amorphous In-Ga oxide (In:Ga = 1:2), O atom (bonded to 1 In and 2 Ga; 2.75 Å from the defect) at an O vacancy holding two H (charge +2; as one H on metal and a hydroxyl; the missing O was bonded to 3 Ga; nearest metals Ga at 1.8 Å, Ga at 2.3 Å, Ga at 2.7 Å, Ga at 3.0 Å and Ga at 3.0 Å); DFT-r2SCAN (remark: such values missed their lab check; a learned potential made the glass); C_Q(¹⁷O) 5.33 MHz; asymmetry parameter η of the electric field gradient tensor 0.36
amorphous In-Ga-O with In:Ga = 1:1, O atom (bonded to 2 In and 1 Ga; 2.93 Å from the defect) at an O vacancy (charge 0; the missing O was bonded to 1 In and 2 Ga; nearest metals In at 1.3 Å, Ga at 1.6 Å, In at 3.5 Å, Ga at 3.5 Å and Ga at 3.5 Å); DFT-r2SCAN (remark: not checked against measurements; a learned potential made the glass; includes a lasting rearrangement of the glass; with the core hole its sign may differ); initial-state O 1s core-level binding energy shift relative to the O average in the defect-free film -0.16 eV; change in the atom's initial-state O 1s binding energy on introducing the defect -0.26 eV
interstitial H near the interface of amorphous La2O3 on amorphous SiO2, 3.5 Å into the amorphous SiO2 from interface 2, bonded to 1 O at charge +1, bonded to 1 Si at charge -1; TASK (remark: one site in one model; a metastable level in HSE06; includes a wider rearrangement of the stack; the same calculation in HSE06 missed its lab check); ε(+1/0) − E_VBM, a-La2O3 4.19 eV
tetrakis(dimethylamido)hafnium(IV) on the clean InAs(110) surface, associative (non-dissociative) adsorption at 0.64 nm⁻²; rev-vdW-DF2//r2SCAN+rVV10 (remark: the same calculation in r2SCAN+rVV10 missed its lab check); electronic adsorption energy ΔE_ads, exothermic negative -1.38 eV
amorphous In-Ga-Zn-O (In:Ga:Zn = 1:4:1), O atom (bonded to 3 Ga; 2.94 Å from the defect) at interstitial H (charge +1; as a hydroxyl; nearest metals Ga at 2.4 Å, Ga at 2.4 Å, Zn at 2.4 Å, Ga at 2.8 Å and Zn at 3.1 Å); DFT-r2SCAN (remark: such values missed their lab check; a learned potential made the glass); C_Q(¹⁷O) 4.62 MHz; asymmetry parameter η of the electric field gradient tensor 0.77
monoclinic hafnium oxide, La–Nb defect pair (La_Hf–Nb_Hf), charge -1, spin 1/2, about C1 symmetry, nucleus: Hf with 7 O at 2.05 to 2.23 Å, 3.38 Å from the atom with the most spin; PBEsol on HSE06 geometries (remark: hardly checked against measurements for such a metal; the isotropic part lacks core polarization); ¹⁷⁷Hf isotropic hyperfine parameter a_iso 21.6 MHz; axial part (A∥ − A_iso)/2 of the ¹⁷⁷Hf hyperfine tensor 0.45 MHz
zinc-blende boron nitride, Mg-on-B substitution, q = +1, S = 1, approx. C3v; DFT-HSE06 (remark: probably depends on the cell's size); spin population summed over all B atoms -0.04 electrons; spin population summed over all Mg atoms 0.04 electrons; spin population summed over all N atoms 2.00 electrons
pristine AlN(10-10), C atom (in C4F3; bonded to F and 2 C) of reacted hexafluorobutadiene (split into 3 × F (on Al) and C4F3 (on Al and N)), adsorbed at an areal density of 1.08/nm²; r2SCAN on r2SCAN+rVV10 geometries (remark: other products may be lower); ground-state Bader charge of C 0.59 e; Bader charge of C with the core hole (hole charge included) -0.51 e; Bader electron gain ΔN of the adsorbate in response to core ionization (overestimates the transferred charge) 0.41
anatase (titanium dioxide), Cr-on-Ti substitution, charge +2, spin 1, about Cs symmetry, nucleus: O with 2 Ti at 1.92 to 1.94 Å and 1 Cr at 2.06 Å, 2.06 Å from the atom with the most spin; r2SCAN on HSE06 geometries (remark: a lower, rearranged state exists; the ground state is unsure; in a test radical the isotropic part was over 25% off the all-electron value); isotropic hyperfine interaction with the oxygen-17 nucleus -1.28 MHz; electron–nuclear dipolar coupling constant T for ¹⁷O (A∥ = A_iso + 2T) -3.16 MHz
Na/In co-substituted ZnO in the layered hexagonal phase, kept flat, with cation-site fractions of 16.7% and 16.7%, respectively, zero stress, one Zn32Na8In8O48 special quasirandom structure (SQS); r2SCAN+rVV10; effective coordination number of O 4.3; mean O bond length 2.072 Å
hexagonal Ti (titanium) in P6_3/mmc, no. 194, substitutional Ni solute on the Ti site at the (0001) deformation fault (I2); RPBE on r2SCAN geometries (remark: not checked against measurements); segregation energy at the site closest to the fault plane (negative = bound) -0.070 eV; ΔE_seg (most favorable site near the fault, negative = segregation favored) -0.145 eV
bare Ru(0001), Cl atom (in Cl4W; bonded to W, and to Ru of the surface; one of 3 alike) of reacted WCl6 (split into Cl4W (on Ru) and 2 × Cl (on Ru)), coverage 0.99 per nm²; r2SCAN ΔSCF on r2SCAN+rVV10 geometries (remark: its lab check passed, but had no case like this; other products may be lower); binding energy of the Cl 2p3/2 photoemission line (zero at the Fermi level, calibrated using one measured line) 198.82 eV
uncovered (111) face of iridium, C atom (in C2H6Al; bonded to 3 H and Al, and to Ir of the surface) of the adsorbed product of the step AlHMe2 → AlMe2* + H*, adsorbed at an areal density of 0.98/nm²; PBEsol ΔSCF on r2SCAN+rVV10 geometries (remark: not checked against measurements; the product may have lower forms); core-level C 1s binding-energy shift (relative to C bonded to 3 H and Al in gaseous AlHMe2, after adding the adsorbate-free surface's work function) -0.41 eV
otherwise adsorbate-free Ge(001)-(2×1), reaction CH2* → CH* + H* (decomposition of an adsorbed fragment; the group's H moves to a surface Ge atom that is two bonds from its site) bridging the two atoms of one dimer (Ge and Ge), 2.56 nm² surface cell; RPBE//r2SCAN+rVV10 (remark: not checked against measurements; the initial surface has a lower form; the surface rearranged as it relaxed); reaction energy to the product, at the best site found 0.78 eV
zinc-blende ZnSe in F-43m, no. 216, Al–H defect pair (Al_Zn–H_i), charge 0, C3v symmetry, local vibrational mode: the highest of 3, mainly a stretch of Al-H; PBEsol at r2SCAN's lattice; harmonic mode frequency ω (64-site supercell, Brillouin zone sampled at one point) 1611 1/cm
hydroxylated alpha-phase Al2O3 (0001) with 15.3 × 10¹⁴ bridging OH groups per cm², C atom (in C4H10AlO; bonded to 2 H, O and C) of the adsorbed product of the step O-AlEt2* + H2O2 → O-AlEt(OEt)* + H2O (earlier: AlEt3 monomer binds at O-H and loses Et as C2H6), adsorbed at an areal density of 0.73/nm²; HSE06 ΔSCF on r2SCAN+rVV10 geometries (remark: not checked against measurements; the product may have lower forms); E_B(C 1s) − E_B(C 1s of C bonded to 3 H and C in gaseous AlEt3) 0.16 eV
cubic SiC (silicon carbide) in F-43m, no. 216, P_C at the C core of the 90° Shockley partial dislocation, Burgers vector 1/6⟨112⟩, line along ⟨110⟩, glide plane (111), core structure: glide set, with the double-period reconstruction, one defect per 12.3 Å of line; DFT-r2SCAN; distance between P and its closest neighboring atom at the core, charge +1 1.82 Å; Löwdin atomic charge of P at the dislocation core (defect charge state +1) 0.28 e; distance from the dislocation core center to the most stable site, q = +1 0.6 Å; excess Voronoi volume, in the undecorated dislocation core, of the lowest-energy site for defect charge +1 -4.4 %
In dangling-bond defect (2 As + 2 O backbonds) at the Al2O3/InAs(001) interface with In termination, 1.0 Å into the InAs from interface 1, the upper cation-terminated (001) face of InAs against Al2O3, Fermi level at the VBM of InAs, against H2 molecules; HISS (remark: one site in one model; not converged with the cell's size; not checked against measurements); ΔE_f (q = +1) from the H-terminated site -1.96 eV
MgZnO2 (Pmc21) with Ga on 12.5% of the Mg sites (2.6×10²¹ cm⁻³), ordered alloy, periodic array of neutral dopants, at the undoped r2SCAN lattice, no spin-orbit coupling; TASK on r2SCAN geometries (remark: not checked against measurements); E_F relative to the CB edge (undoped host, equal number of excess electrons, jellium countercharge) 1.511 eV
rutile germanium dioxide in P4_2/mnm, no. 136, vanadium-on-Ge substitution, M_tot = 0 μ_B at q = +1, M_tot = 1 μ_B at q = 0; HISS + one-dimensional multiphonon theory with HSE06 coupling (remark: other routes probably dominate; such values missed their lab check badly, and real capture can be far faster); direct multiphonon hole capture cross-section at 300 K, charge state 0 5.2e-20 cm²
the aqueous cleavage of the Si-N bond of SiF3-NHBH2 (a cluster model of SiBN) by water, 3 further explicit waters, in pure water, associative path; DLPNO-CCSD(T)/CBS//B3LYP-D4 plus ωB97M-V/SMD solvation (remark: this method missed its lab check; the change with temperature is unreliable; ωB97M-V's Si-N barriers are far below those from measured etch rates); decadic logarithm of the Eyring–Polanyi rate per bond in s⁻¹ at 80 °C in neat water 2.4; decadic logarithm of the Eyring–Polanyi rate per bond in s⁻¹ at 160 °C in neat water 2.9
monoclinic arsenic triselenide, Bi-on-Se substitution, site 4e (2 × As, mean bond length 2.45 Å); r2SCAN+rVV10 with HSE06 band edges (remark: a charge may not be stable; this method missed its lab check); highest stable defect charge state 3 e
α-cristobalite SiO2(101) with 4.9 F atoms per nm², ligand transfer F* + HBr → Br* + HF, which hands Br to a top Si atom (originally bonded to 3 O and 1 F), 1.63 nm² surface cell; HSE06-D3(BJ)//r2SCAN+rVV10 (remark: not checked against measurements); reactant adsorption energy before reaction (negative means binding) -0.25 eV; overall reaction energy, separated reactants to separated products 0.45 eV; reaction energy from the separated reactants to the adsorbed products, before desorption 0.30 eV; desorption energy (E_des) of the gas-phase product 0.15 eV
otherwise H-covered Si(110), reaction Ga(CH3)2* + H* → GaCH3* + CH4(g) (elimination from an adsorbed fragment; the group's CH3 leaves with the other site's H, and its Ga atom bonds to that site) at two bonded surface atoms (Si-Ga(CH3)2 and Si-H), 1.25 nm² cell; r2SCAN+rVV10 (remark: its k-points omit Γ, so the gap may be too wide); lowest unoccupied energy level of the product slab with respect to vacuum, without any gaseous by-product -2.88 eV
wet-chemical oxidation of the Ge-Ge bond in the germanium model cluster GeH2(GeH3)-GeH3 by aqueous H2O2 containing F⁻, one-step oxidation by 1 molar preassociated etchant with 3 added explicit waters; LC-ωPBE-D3(BJ)/SMD//B3LYP-D4 (remark: this method missed its lab check); transition-state Gibbs free energy relative to separated reactants, formation of 2 Ge-O bonds with Ge-Ge and O-O cleavage and H transfer at 25 °C 191.7 kJ mol⁻¹
amorphous Ga-Zn oxide (Ga:Zn = 1:1), Zn atom (bonded to 4 O; 2.90 Å from the defect) at interstitial H (charge -1; as H on metal; nearest metals Zn at 1.7 Å, Ga at 1.8 Å, Zn at 2.6 Å, Ga at 2.7 Å and Zn at 2.7 Å); LAK on r2SCAN geometries (remark: such values missed their lab check; a learned potential made the glass; usually not the lowest form at this charge); ⁶⁷Zn quadrupolar coupling constant C_Q 26.7 MHz
Σ73 (11 -3 4)[11-2] symmetric tilt grain boundary in bcc Ta; PBEsol + Landauer transport (remark: the same calculation in r2SCAN missed its lab check; may include another fault beside the boundary; a lower structure may exist; may depend on the cell's size); specific resistance 0.887 fΩ m²; average probability of electron reflection 61.4 %; area-normalized Landauer conductance 0.6920 ×10¹⁵ S/m²
bare NiSi(010), in the setting Pnma, whose b is the shortest axis, surface Ni atom (bonded to 6 Si, and to Ti of the adsorbate; 1.5 Å below the adsorbate-free surface's top heavy atom; one of 2 alike) beside intact adsorbed TiI4, coverage 0.89 per nm²; r2SCAN on r2SCAN+rVV10 geometries (remark: the thin slab distorts; the surface is metastable, as it has a lower form; partly dissociated, with a bond stretched by over 18%; at best metastable, as a reacted form is lower); ground-state Bader charge of Ni -0.45 e; Bader charge of Ni with the core hole (hole charge included) -0.06 e; range (max − min) of Ni 2p3/2 shifts over like atoms in the initial-state approximation 0.12 eV
gas-phase reaction CoCp(cod) → Co(cod) + Cp, cod: 1,5-cyclooctadiene; CCSD(T)//PBE0-D3(BJ) (remark: not checked against measurements; the program warned about an electronic state); bond dissociation enthalpy (BDE) at 298 K 434.6 kJ mol⁻¹
uncovered (110) face of molybdenum, band of the Mo-N stretch of NH2 bonded to Mo and N (mixed with the skeletal bend at NH bonded to two Mo and N; antisymmetric Mo-N stretch of NH bonded to two Mo and N; one mode per cell) at the reacting site after the step N2H4 → NHNH2* + H* (N2H4 dissociates at a bond to H), cell area 1.1 nm²; rev-vdW-DF2 (remark: such values missed their lab check in r2SCAN+rVV10; the product may have lower forms); harm. freq. 397 1/cm
polar-oriented GaN with Si3N4 overlayers, N atom (bonded to 4 Ga at 1.94 to 2.08 Å; 3.1 Å from the defect's centre; 6.0 Å into the GaN from the interface at the N face (000-1) of GaN) at an N vacancy (charge -1; 6.0 Å into the GaN from the interface at the N face (000-1) of GaN) in a stack; HSE06 ΔSCF (remark: atoms' shifts narrowly missed their lab check; one small model of the interface); N 1s BE shift vs. the same atom without the defect -0.46 eV
single Ge adatom on the Cu(100) surface; transition-state theory on RPBE with r2SCAN+rVV10's prefactor (remark: the same calculation in r2SCAN+rVV10 missed its lab check on barriers); hop frequency per pathway in the easiest direction at 25 °C 73 s⁻¹; hop frequency per pathway in the easiest direction at 100 °C 10000 s⁻¹; hop frequency per pathway in the easiest direction at 250 °C 3e+06 s⁻¹; hop frequency per pathway in the easiest direction at 400 °C 6.9e+07 s⁻¹